Computed values

crystal & space group & case & theory & remark & result \\
\hline
tetragonal MoCu$_5$ & P4/mmm & Pd$_{Cu}$ (site 2 of 3), 1 in every 45 substituted & HSE06 hybrid DFT & doubtful & average DOS within approximately ±0.4 eV of the Fermi level 0.393 states/eV per atom \\
L12 TiPt$_3$ & - & La$_{Ti}$, 1 in every 8 substituted & r2SCAN meta-GGA & doubtful & ΔE$_{sub}$ 0.57 eV \\
orthorhombic ZrSnTe$_4$ & Imma & (110) slab, film 5.6 angstroms in thickness & r2SCAN meta-GGA & - & work function 4.99 eV \\
Sc5PdGa4 & P4/mmm & (110) surface, 7.0 Å film & HSE06 hybrid DFT & - & average DOS within approximately ±0.2 eV of the Fermi level 0.764 states/eV per atom \\